{"compound": "formation of Si(OH)3(OC(O)(CH3)) and Si(OH)4 from Si(OH)3(OSi(OH)3) and CH3COOH in water", "system": "undissociated solutes at 1 mol L⁻¹ in pure water, no explicit solvent molecules", "method": "PBE0-D3(BJ)/SMD//B3LYP-D4", "remark": "checked against only a few measurements", "Gibbs free energy change for the reaction at 25 °C [kJ/mol]": 25.1}
{"compound": "bare WC(0001), ending in W", "system": "reaction Ru(EtCp)2 → C14H17Ru* + H* (by C-H scission; Ru(EtCp)2 = bis(ethylcyclopentadienyl)ruthenium) at a full inhibitor layer of aniline (bound by aniline → C6H6N* + ½ H2; 3.4 per nm²), less one molecule per cell,, 0.88 nm² supercell, gas pressure 10 Pa", "method": "transition-state theory on optB88-vdW//r²SCAN+rVV10", "remark": "not checked against measurements; crowded by its periodic images; with estimated vibrations", "Arrhenius activation energy referenced to the adsorbed state at 250 °C [eV]": 0.44, "log10 of the first-order rate constant for reaction of the adsorbed species, in s⁻¹, at 250 °C": 9.1}